Simulation summary

When Ba8Cd3Cu3Zn2 (space group P1) is calculated with DFT-HSE06, the calculated energy band gap is 0.00 eV.